Calculated properties

Compound & Space group & Method & Result \\
\hline
Se4Y3 & No. 12 & r2SCAN+rVV10 & hyperbolic window width 0.24 eV; absorptive part ε_2 of the interband dielectric function averaged from 800 to 2500 nm 7.5 \\
RuRh3Pt4 & C2/m & r²SCAN & closest Rh–Pt contact distance 2.71 Å; closest Ru–Pt contact distance 2.71 Å \\
BaO2Tl2 & No. 166 & r2SCAN+rVV10 & m_e* in the ab plane 0.35 mₑ; c-axis electron effective mass 0.21 mₑ \\
C30H12F6N2O2S4 & No. 2 & r2SCAN+rVV10 & electron effective mass m* 7.30 mₑ \\